DFT results

compound & case & theory & remark & transition level above valence band of amorphous In2O3 (+3/+2) [eV] & transition level above valence band of amorphous In2O3 (+2/+1) [eV] \\
\hline
near-interface Ti_In in an a-HfO$_{2}$/a-In$_{2}$O$_{3}$ stack & 3.0 Å into the amorphous In2O3 from interface 1 & r2SCAN & one site in one model; a metastable level in HSE06; the glass itself may hold the carrier; the same calculation in HSE06 missed its lab check & 0.88 & 0.23 \\